First-principles data

## Zn16PdDy2 (R3m), (11-20) surface
DFT (r2SCAN) results
surface energy σ: 1.3 J/m^2

## Rh2TaCa (P4/mmm), (001) surface
DFT (r2SCAN) results
surface energy σ: 0.9 J/m^2

## Ga7Ba6O16 (I-43d)
DFT (r2SCAN) results
V/N: 19 Å³ per atom

## RhFe9Mn3 (P1), (02-1) surface
DFT (r2SCAN) results
surface energy σ: 2.3 J/m^2